Calculated properties

An isolated sheet of Sn2Mo2S5Se3 (space group Cm) (1-layer) was studied in LDA, where its calculated smallest direct gap equals 0.391 eV.

Within HSE, the AlB3P2As2(11-20) surface (space group P3m1) (6.7 Å slab) is found to have a calculated smallest direct gap of 1.633 eV.

ordered In0.5Ga0.5S (space group P63mc) was studied in LDA, where its calculated smallest direct gap equals 0.819 eV.

The (010) surface of MgZn2S3 (space group Imm2) (17.4 Å film) was studied in r²SCAN, where its calculated smallest direct gap equals 3.184 eV.

Within HSE, the ordered Mg0.5Hg0.5S(010) surface (space group Pmc21) (14.0 Å slab) is found to have a calculated smallest direct gap of 2.444 eV.

Within HSE, the (001) surface of CaSe2O5 (space group C2/c) (13.4 Å film) is found to have a calculated smallest direct gap of 4.975 eV.

Within HSE, the CsAuS(100) surface (space group Cmcm) (10.4 Å slab) is found to have a calculated smallest direct gap of 2.674 eV.

A (100) thin film of Ba2CdB2O6 (roughly 8 Å in thickness, outermost Ba sites occupied by Ca) was studied in HSE, where its calculated smallest direct gap equals 4.092 eV.

An isolated sheet of HfPt3Se8 (space group C2/m) (2-layer stack) was studied in HSE06+D3, where its calculated smallest direct gap equals 1.373 eV.

Within HSE, CdGeN2 (space group I-42d) is found to have a calculated smallest direct gap of 2.047 eV.

Within HSE, the (010) surface of HgZn3STe3 (space group Amm2) (12.7 Å film) is found to have a calculated smallest direct gap of 0.985 eV.

the HgZn2S2Se(11-20) surface (space group P3m1) (9.9 Å slab) was studied in HISS+SOC, where its calculated smallest direct gap equals 2.663 eV.

The (101) surface of Rb2TeAt6 (space group I4/m) (6.7 Å film) was studied in r²SCAN, where its calculated smallest direct gap equals 1.570 eV.

Mg2CdZnSe4 (space group P3m1) was studied in r2SCAN+D3(BJ)-ATM, where its calculated smallest direct gap equals 1.819 eV.

Within LDA, the (11-20) surface of LiLuSTe (space group P3m1) (8.2 Å film) is found to have a calculated smallest direct gap of 2.216 eV.

A (010) thin film of Mg2BN2Br (with a thickness of about 10 Å) was studied in HSE, where its calculated smallest direct gap equals 3.481 eV.